| compound | space group | system | functional | result |
|---|---|---|---|---|
| SnMg2GeAs4 | I-4, #82 | - | DFT (PBEsol) | lowest optical phonon at the zone centre (negative if imaginary) 59.36 cm⁻¹ |
| AlBP2 | P3m1, #156 | +1% uniaxial strain along [11-20] | DFT (PBEsol) | volume 16 Å³ per atom |
| ZnMgO2 | C2/m, #12 | -1% uniaxial strain along [010] | r2SCAN meta-GGA | volume 9 Å³ per atom |
| BeCd4Se3Te2 | Imm2 | at 3 GPa | HSE06 hybrid DFT | calculated band gap 1.5 eV |
| Cu2GaAlS4 | I-42m | - | DFT (PBEsol) | volume 18 Å³ per atom |
| Ni2Co5Mn | I4/mmm, #139 | - | r2SCAN meta-GGA | net moment 1.8 μB per atom |
| NbTiCN | P4/mmm, #123 | on the lattice of ZrNbCN | DFT-LDA | calculated band gap 0.0 eV |
| GaAlCuS3Br | Cm, #8 | +4.5% shear strain between [001] and [010] | r2SCAN meta-GGA | static permittivity 8 |
| Pb2La2S3OCl2 | Pm, #6 | - | DFT (PBEsol) | hole mass (harmonic mean over directions) 1.642 m_e; highest zone-centre vibration of the computed cell 428.6 cm⁻¹ |
| ZnBiS2Cl | C2/m | - | WC | calculated smallest direct gap 2.146 eV |
| Cd3Sn2Se2Te3 | R3m, #160 | - | PET-OMat-S (machine-learned potential) | energy of formation -0.3 eV per atom |
| YMgTeSe | Cm, #8 | - | HSE06 hybrid DFT | volume 25 Å³ per atom |